Q: What does r²SCAN+rVV10 give for Pb2HgO2I2 (C2/m)?
A: The density is 8.31 g/cm³, the energy above competing phases is -37 meV/atom and the cohesive energy is 3.10 eV/atom.

Task: estimate the r²SCAN+rVV10 result for hafnium sulfide (Hf₂S₃) (C2/m, #12).
Answer: density 7.72 g/cm³, energy above competing phases 5 meV/atom, cohesive energy 6.31 eV/atom and states at Fermi level 0.39 per eV per atom

Q: What does r²SCAN+rVV10 give for intermetallic In₅Bi₃ (I4/mcm, #140)?
A: The density is 8.85 g/cm³, the energy above competing phases is 54 meV/atom, the cohesive energy is 2.58 eV/atom and the states at Fermi level is 0.49 per eV per atom.

Task: estimate the r2SCAN result for intermetallic La₄Ni₃Ru (Pmm2, #25).
Answer: density 7.57 g/cm³, energy above competing phases 41 meV/atom, cohesive energy 4.75 eV/atom and states at Fermi level 0.72 per eV per atom

Task: estimate the r²SCAN+rVV10 result for Sr2PdZn (Amm2).
Answer: density 5.00 g/cm³, energy above competing phases 10 meV/atom, cohesive energy 2.94 eV/atom and states at Fermi level 0.53 per eV per atom

Task: estimate the r2SCAN result for magnesium zirconium nitride (MgZrN₂) (R-3m, #166).
Answer: density 5.20 g/cm³, energy above competing phases 11 meV/atom and cohesive energy 5.84 eV/atom

Q: What does r2SCAN give for MnP-type molybdenum monoarsenide (Pnma, #62)?
A: The density is 8.72 g/cm³, the energy above competing phases is 43 meV/atom, the cohesive energy is 4.51 eV/atom and the states at Fermi level is 0.51 per eV per atom.

Q: What does r²SCAN+rVV10 give for magnesium mercury selenide (MgHgSe₂) (P-4m2, #115)?
A: The density is 5.79 g/cm³, the energy above competing phases is 37 meV/atom and the cohesive energy is 2.82 eV/atom.

Task: estimate the r²SCAN+rVV10 result for mercury cadmium selenide (HgCdSe₂) (P-4m2, #115).
Answer: density 6.81 g/cm³, energy above competing phases 17 meV/atom and cohesive energy 2.33 eV/atom

Q: What does r2SCAN give for Ba8Zn7Pt(CO3)8F16 (P-6) (no spin)?
A: The density is 5.22 g/cm³ and the cohesive energy is 5.23 eV/atom.

Q: What does r²SCAN+rVV10 give for 1T-MoS2 (P-3m1)?
A: The density is 4.96 g/cm³, the energy above competing phases is 293 meV/atom, the cohesive energy is 4.73 eV/atom and the states at Fermi level is 0.37 per eV per atom.
Experimentally, MoS2 (P63/mmc) has a cohesive energy of 5.18 eV per atom. Experimentally, MoS2 (molybdenite, P63/mmc) has a density of 5.06 g/cm³.

Task: estimate the r²SCAN+U+rVV10 result for copper vanadium tungsten oxide (Cu₈V₇WO₃₂) (P1, #1).
Answer: density 5.02 g/cm³ and energy above competing phases 127 meV/atom

Q: What does r2SCAN give for Mg8MnIn7F40 (C2)?
A: The density is 4.16 g/cm³, the energy above competing phases is 26 meV/atom and the cohesive energy is 4.45 eV/atom.

Q: What does r2SCAN give for CeSi (cerium monosilicide) (Pnma, #62)?
A: The density is 5.71 g/cm³, the energy above competing phases is 11 meV/atom, the cohesive energy is 5.06 eV/atom and the states at Fermi level is 1.15 per eV per atom.
Experimentally, it has a density of 5.67 g/cm³ (X-ray density).

Q: What does r2SCAN give for Zn₂GaO₂N (Cmc2₁, #36)?
A: The density is 5.85 g/cm³, the energy above competing phases is 6 meV/atom and the cohesive energy is 4.02 eV/atom.

Task: estimate the r2SCAN result for calcium nickel phosphide (Ca₂Ni₁₂P₇) (P-6, #174).
Answer: density 6.48 g/cm³, energy above competing phases 17 meV/atom, cohesive energy 4.70 eV/atom and states at Fermi level 0.70 per eV per atom

Task: estimate the r2SCAN result for strontium calcium germanide (SrCaGe) (Pnma, #62).
Answer: density 3.63 g/cm³, energy above competing phases -32 meV/atom and cohesive energy 3.31 eV/atom

Q: What does r²SCAN+rVV10 give for lithium thallium tin telluride (Li₂Tl₂SnTe₄) (Fmm2, #42)?
A: The density is 6.44 g/cm³, the energy above competing phases is 19 meV/atom and the cohesive energy is 2.97 eV/atom.

Task: estimate the r2SCAN result for scandium platinum telluride (Sc₄PtTe) (P2₁/m, #11).
Answer: density 6.35 g/cm³, energy above competing phases 38 meV/atom, cohesive energy 4.96 eV/atom and states at Fermi level 0.71 per eV per atom

Task: estimate the r2SCAN result for intermetallic Mg₂ZrIr₃ (P-3m1, #164).
Answer: density 12.57 g/cm³, energy above competing phases 12 meV/atom, cohesive energy 5.76 eV/atom and states at Fermi level 0.31 per eV per atom

Q: What does r²SCAN+U give for Rb₇Na₄CaCe₄F₂₄ (P1, #1)?
A: The density is 3.95 g/cm³ and the energy above competing phases is 80 meV/atom.

Task: estimate the r2SCAN result for Cs₃Eu₄AgMo₈O₃₂ (C2, #5).
Answer: density 5.03 g/cm³, energy above competing phases 15 meV/atom and cohesive energy 5.52 eV/atom

Task: estimate the r2SCAN result for barium tin phosphide (Ba₃Sn₂P₄) (P2₁/c, #14).
Answer: density 4.55 g/cm³, energy above competing phases -39 meV/atom and cohesive energy 3.86 eV/atom

Q: What does r2SCAN give for intermetallic Mg₄In (I4/m, #87)?
A: The density is 3.14 g/cm³, the energy above competing phases is 18 meV/atom, the cohesive energy is 1.92 eV/atom and the states at Fermi level is 0.38 per eV per atom.